{"compound": "diamond cubic Si", "space_group": "Fd3̄m, cubic", "system": "In_Si–v_Si pair, in the lowest-lying minimum on its diffusion path", "method": "PBEsol", "remark": "the same calculation in r2SCAN missed its lab check", "lowest principal value of the force dipole tensor at defect charge q = 0 (positive when it dilates the crystal) [eV]": -16.3, "P2 (q = 0), elastic dipole tensor eigenvalue with P1 ≤ P2 ≤ P3 (positive for expansion) [eV]": -6.5, "P1 in the 0 charge state (elastic dipole principal values ordered P1 ≥ P2 ≥ P3, positive for dilatation of the crystal) [eV]": -1.6}
{"compound": "wurtzite AlN", "space_group": "P63mc", "system": "B on Al's site next to B on Al's site, in its lowest form at each charge", "method": "r2SCAN", "remark": "not checked against measurements", "lowest principal elastic dipole moment at charge +1 and EF = Ev (positive sign: defect expands the lattice) [eV]": -26.8, "middle of the three eigenvalues of the elastic dipole P, charge state q = +1, Fermi level pinned at the VBM, P > 0 for expansion [eV]": -19.5, "highest principal component of the elastic dipole tensor, P_max (charge state +1, Fermi level at the valence band maximum, positive for expansion of the host) [eV]": -11.3}
{"compound": "4H-SiC", "system": "N_C–Fᵢ pair, lowest-energy configuration for each charge state", "method": "HSE06", "remark": "the pair may not be bound; not checked against measurements", "lowest principal elastic dipole moment at charge +2 and EF = Ev (positive sign: defect expands the lattice) [eV]": 5.8, "middle of the three eigenvalues of the elastic dipole P, charge state q = +2, Fermi level pinned at the VBM, P > 0 for expansion [eV]": 6.2, "highest principal component of the elastic dipole tensor, P_max (charge state +2, Fermi level at the valence band maximum, positive for expansion of the host) [eV]": 18.5}
{"compound": "monoclinic HfO₂", "system": "S_O, lowest-energy configuration for each charge state", "method": "r2SCAN", "remark": "not checked against measurements", "lowest principal value of the force dipole tensor at defect charge q = 0 (positive when it dilates the crystal) [eV]": -3.2, "P2 (q = 0), elastic dipole tensor eigenvalue with P1 ≤ P2 ≤ P3 (positive for expansion) [eV]": 7.6, "P1 in the 0 charge state (elastic dipole principal values ordered P1 ≥ P2 ≥ P3, positive for dilatation of the crystal) [eV]": 22.7}
{"compound": "beta-Si₃N₄", "space_group": "P6₃/m, hexagonal", "system": "Hᵢ–Hᵢ pair, lowest-energy configuration for each charge state", "method": "DD-r2SCAN", "remark": "the pair may not be bound; not checked against measurements", "lowest principal elastic dipole moment at charge +2 and EF = Ev (positive sign: defect expands the lattice) [eV]": 4.1, "middle of the three eigenvalues of the elastic dipole P, charge state q = +2, Fermi level pinned at the VBM, P > 0 for expansion [eV]": 9.2, "highest principal component of the elastic dipole tensor, P_max (charge state +2, Fermi level at the valence band maximum, positive for expansion of the host) [eV]": 9.2}
{"compound": "β-Ga2O3", "space_group": "C2/m", "system": "N on O's site next to a vacancy of Ga, in its lowest form at each charge", "method": "HSE06", "remark": "the supercell may bias an open shell's anisotropy; not checked against measurements", "lowest principal elastic dipole moment at charge +3 and EF = Ev (positive sign: defect expands the lattice) [eV]": -5.6, "middle of the three eigenvalues of the elastic dipole P, charge state q = +3, Fermi level pinned at the VBM, P > 0 for expansion [eV]": -1.8, "highest principal component of the elastic dipole tensor, P_max (charge state +3, Fermi level at the valence band maximum, positive for expansion of the host) [eV]": 6.6}
{"compound": "bixbyite In2O3", "space_group": "Ia-3", "system": "As on In's site, in its lowest form at each charge", "method": "r2SCAN", "remark": "not checked against measurements", "lowest principal elastic dipole moment at charge +2 and EF = Ev (positive sign: defect expands the lattice) [eV]": -11.1, "middle of the three eigenvalues of the elastic dipole P, charge state q = +2, Fermi level pinned at the VBM, P > 0 for expansion [eV]": -11.1, "highest principal component of the elastic dipole tensor, P_max (charge state +2, Fermi level at the valence band maximum, positive for expansion of the host) [eV]": -4.5}
{"compound": "monoclinic ZrO2", "space_group": "P21/c", "system": "interstitial O next to interstitial O, in its lowest form at each charge", "method": "HSE06", "remark": "not checked against measurements", "lowest principal elastic dipole moment at charge +2 and EF = Ev (positive sign: defect expands the lattice) [eV]": 4.9, "middle of the three eigenvalues of the elastic dipole P, charge state q = +2, Fermi level pinned at the VBM, P > 0 for expansion [eV]": 13.6, "highest principal component of the elastic dipole tensor, P_max (charge state +2, Fermi level at the valence band maximum, positive for expansion of the host) [eV]": 15.9}
{"compound": "ZnGaInO₄", "space_group": "P2/m, monoclinic", "system": "Li_Zn–Sn_Ga pair, cation-ordered structure, lowest-energy configuration for each charge state", "method": "DD-r2SCAN", "remark": "not checked against measurements", "lowest principal value of the force dipole tensor at defect charge q = 0 (positive when it dilates the crystal) [eV]": 5.7, "P2 (q = 0), elastic dipole tensor eigenvalue with P1 ≤ P2 ≤ P3 (positive for expansion) [eV]": 6.1, "P1 in the 0 charge state (elastic dipole principal values ordered P1 ≥ P2 ≥ P3, positive for dilatation of the crystal) [eV]": 6.2}
{"compound": "ordered Hf₀.₅Zr₀.₅O₂", "space_group": "Pc, monoclinic", "system": "F_O–N_O pair, alloy with ordered site occupancies, energetically preferred defect structure taken separately for each charge", "method": "r2SCAN", "remark": "not checked against measurements", "lowest principal elastic dipole moment at charge +2 and EF = Ev (positive sign: defect expands the lattice) [eV]": 4.3, "middle of the three eigenvalues of the elastic dipole P, charge state q = +2, Fermi level pinned at the VBM, P > 0 for expansion [eV]": 8.0, "highest principal component of the elastic dipole tensor, P_max (charge state +2, Fermi level at the valence band maximum, positive for expansion of the host) [eV]": 11.0}
{"compound": "C", "space_group": "Fd-3m", "system": "B on C's site next to a vacancy of C, in the lowest form on its migration path", "method": "PBEsol", "remark": "the same calculation in r2SCAN missed its lab check", "lowest principal elastic dipole moment at charge -1 and EF = Ev (positive sign: defect expands the lattice) [eV]": -9.4, "middle of the three eigenvalues of the elastic dipole P, charge state q = -1, Fermi level pinned at the VBM, P > 0 for expansion [eV]": 8.6, "highest principal component of the elastic dipole tensor, P_max (charge state -1, Fermi level at the valence band maximum, positive for expansion of the host) [eV]": 8.6}
{"compound": "θ-Al₂O₃", "system": "v_O, lowest-energy configuration for each charge state", "method": "HSE06", "remark": "not checked against measurements", "lowest principal elastic dipole moment at charge +2 and EF = Ev (positive sign: defect expands the lattice) [eV]": -0.9, "middle of the three eigenvalues of the elastic dipole P, charge state q = +2, Fermi level pinned at the VBM, P > 0 for expansion [eV]": -0.2, "highest principal component of the elastic dipole tensor, P_max (charge state +2, Fermi level at the valence band maximum, positive for expansion of the host) [eV]": 11.0}
{"compound": "alpha-GaN", "system": "Fᵢ–Fᵢ pair, lowest-energy configuration for each charge state", "method": "DD-r2SCAN", "remark": "not checked against measurements", "lowest principal elastic dipole moment at charge -1 and EF = Ev (positive sign: defect expands the lattice) [eV]": 13.4, "middle of the three eigenvalues of the elastic dipole P, charge state q = -1, Fermi level pinned at the VBM, P > 0 for expansion [eV]": 15.0, "highest principal component of the elastic dipole tensor, P_max (charge state -1, Fermi level at the valence band maximum, positive for expansion of the host) [eV]": 33.0}
{"compound": "alpha-quartz SiO₂", "space_group": "P3₂21, trigonal", "system": "P_Si, lowest-energy configuration for each charge state", "method": "r2SCAN", "remark": "not checked against measurements", "lowest principal elastic dipole moment at charge +1 and EF = Ev (positive sign: defect expands the lattice) [eV]": -4.0, "middle of the three eigenvalues of the elastic dipole P, charge state q = +1, Fermi level pinned at the VBM, P > 0 for expansion [eV]": -1.9, "highest principal component of the elastic dipole tensor, P_max (charge state +1, Fermi level at the valence band maximum, positive for expansion of the host) [eV]": -1.6}